Calculated properties

* W₃Ge₂Si₄ (Cm), (100) biaxial strain, ε = +1.5%: optB86b-vdW (remark: doubtful) density of states within about 0.2 eV of the Fermi level 0.130 states/eV per atom
* AgIn (Pm), (001) biaxial strain, ε = +1.6%: revTPSS density of states within about 0.2 eV of the Fermi level 0.316 states/eV per atom
* B20 MnSi (P213), -1.5% biaxial strain in the (001) plane: r²SCAN density of states within about 0.2 eV of the Fermi level 0.563 states/eV per atom, spin polarisation near the Fermi level 11.81 %, largest spin moment on one atom 1.929 μB; vs observed: unstrained MnSi (cubic B20, P213): ordered moment 0.4 μB (for Mn, helimagnetic ordered state)
* HfTlAlBi₂ (P4̄m2), (100) biaxial strain, ε = -1.6%: LDA density of states within about 0.2 eV of the Fermi level 0.692 states/eV per atom